Computed values

Within DFT (r2SCAN), InSe (I4/mcm) is found to have a lowest ω$_{opt}$(Γ) (< 0 if imaginary) of -39.40 cm^-1.
Within PET-OMat-S (machine-learned potential), NiCuAl (F-43m) (on the lattice of PtCuAl) is found to have a lowest ω$_{opt}$(Γ) (< 0 if imaginary) of 136.3 cm^-1.
CsCl-type ScMg (-2% uniaxial deformation along [110]) was studied in DFT (PBEsol), where its lowest ω$_{opt}$(Γ) (< 0 if imaginary) equals 261.4 cm^-1.
Zn$_{2}$HgCdTe$_{4}$ (Cm) was studied in PET-MAD-S 1.6 (machine-learned potential), where its lowest ω$_{opt}$(Γ) (< 0 if imaginary) equals 21.73 cm^-1.
Within DFT (PBEsol), PbSi$_{3}$C$_{4}$ (P3m1) is found to have a lowest ω$_{opt}$(Γ) (< 0 if imaginary) of 86.28 cm^-1.
Within PET-MAD-S 1.6 (machine-learned potential), GeScGaS4 (I-4m2) is found to have a lowest ω$_{opt}$(Γ) (< 0 if imaginary) of -110.0 cm^-1.
PdPt$_{2}$Fe (P4/mmm) was studied in DFT (PBEsol) (remark: not the ground state), where its lowest ω$_{opt}$(Γ) (< 0 if imaginary) equals 104.6 cm^-1.
Within DFT (PBE), an isolated sheet of MoTe$_{2}$ is found to have a lowest ω$_{opt}$(Γ) (< 0 if imaginary) of 110.9 cm^-1.
Within PET-MAD-S 1.6+D3(BJ) (machine-learned potential), CuYTe$_{2}$ (P3m1) (under biaxial strain of -1.2% in the (10$\bar{1}$0) plane) is found to have a lowest ω$_{opt}$(Γ) (< 0 if imaginary) of 73.46 cm^-1.
InLiO$_{2}$ (P4/mmm) was studied in DFT (PBEsol), where its lowest ω$_{opt}$(Γ) (< 0 if imaginary) equals -406.5 cm^-1.
HfSSe (P3m1) (under biaxial strain of -1% in the (0001) plane) was studied in MACE-MPA-0+D3(BJ) (machine-learned potential), where its lowest ω$_{opt}$(Γ) (< 0 if imaginary) equals 130.3 cm^-1.
Within PET-OMat-S (machine-learned potential), SbNbO$_{4}$ (Cmmm) (pressure: 8 GPa) is found to have a lowest ω$_{opt}$(Γ) (< 0 if imaginary) of -162.5 cm^-1.
Zn$_{2}$Ge (Fm$\bar{3}$m) was studied in DFT (PBEsol), where its lowest ω$_{opt}$(Γ) (< 0 if imaginary) equals 127.9 cm^-1.
GeSi$_{3}$ (P3m1) was studied in DFT (r2SCAN), where its lowest ω$_{opt}$(Γ) (< 0 if imaginary) equals 93.63 cm^-1.
Within MACE-MPA-0 (machine-learned potential), rock-salt CsF (under biaxial strain of +3% in the (001) plane) is found to have a lowest ω$_{opt}$(Γ) (< 0 if imaginary) of 69.58 cm^-1.
LiNa$_{3}$S$_{4}$ (P$\bar{3}$m1) was studied in DFT (PBEsol), where its lowest ω$_{opt}$(Γ) (< 0 if imaginary) equals 32.20 cm^-1.